First-principles data

Crystal & Case & Theory & Remark & Shortest Ta-Ta distance in the cluster [Å] & Minimum distance to surface Ti atoms [Å] & Σq_Bader over the cluster atoms [e] & sum of the Hirshfeld spin moments of the cluster atoms [μ_B] & Adhesion energy of the cluster to the support, without cluster relaxation energy (positive = attractive) [eV] \\
\hline
5-atom Ta cluster on bare Ti-terminated TiN(111) & most stable structure that is 3D or stands on the surface & GGA-PBEsol & includes a change of the slab's own moment; the slab's magnetism may be an artefact & 2.48 & 2.66 & -1.67 & 0.0 & 14.46 \\